Crystal & Case & Theory & Remark & LTC at 300 K with the defect modelled solely by its mass difference ΔM [W m⁻¹ K⁻¹] \\
\hline
4H-silicon carbide & $\mathrm{Re_{Si}}$ center, 4H polytype, hexagonal silicon site, q = +1, 2 unpaired spins, without phonon-carrier scattering, defect density 1e20 cm⁻³, orientation-averaged & r2SCAN + T-matrix and Boltzmann transport & this method missed its lab check on dopants that give free carriers; leaves out scattering by the defect's spin or reorientation & 139 \\